Calculated properties

With rev-vdW-DF2, we obtain for the band of the antisymmetric W-F stretch of F bonded to W (mixed with the W-O stretch of OH bonded to Ga and W; the lower in wavenumber of 2 such; one mode per cell) at the reacting site after the step O-WF5* + H2O → O-WF4(OH)* + HF (earlier: WF6 binds at O-H and loses F as HF) on amorphous InGaZnO4 surface carrying 6.9 × 10¹⁴ OH/cm² (1.2 nm² cell) (remark: such values missed their lab check in r2SCAN+rVV10; one small patch, and a learned potential made the glass; the product may have lower forms) a harmonic vibrational wavenumber ν̃ of 457 1/cm. With r2SCAN+rVV10, we obtain for Sn_5/H:Si(100)-(2×1), each dimer atom singly H-capped (unreacted with the surface) (remark: this method missed its lab check; rests on an intact structure that is metastable against reacting with the surface; the flat form isn't level) a flat-lying to heaped or upright conversion energy of -0.97 eV. With r²SCAN, we obtain for an Sn atom occupying an Mo site in amorphous MoN (mean over sites) (remark: a learned potential made the glass) a Sn Bader charge of 1.28 e, a Sn Bader volume of 14.2 Å³, a magnetic moment of the tin atom, m(Sn) of 0 Bohr magnetons and a first-neighbour distance of the Sn atom of 2.12 Å. Calculations on an N atom (in C6H14N; bonded to 2 C, and to 2 W of the surface) of the adsorbed product of the step SiH3(NiPr2) → SiH3* + NiPr2* on p(2×1)-O/W(110) (0.5 ML, threefold hollow) (coverage 0.88 per nm²) with PBEsol ΔSCF on r2SCAN+rVV10 geometries (remark: not checked against measurements; the product may have lower forms) yield a ΔBE(N 1s) vs. N bonded to 2 C and Si in SiH3(NiPr2)(g) (adsorbate-free surface work function added) of -0.48 eV.